DFT results

dielectric-dependent range-separated hybrid r2SCAN run on chromium substituting for molybdenum next to one hydrogen adatom in free-standing monolayer 2H-MoS2 finished: preferred charge state when the Fermi level lies at the middle of the band gap = 0.00 e, maximum stable charge state = 1 e, lower end of the range of stable charges = -1 e
hybrid DFT (HSE06) run on an adatom of O on free-standing monolayer WSe2 (2H) under 2% biaxial tension finished: preferred charge state when the Fermi level lies at the middle of the band gap = 0.00 e, only thermodynamically stable charge state = 0.00 e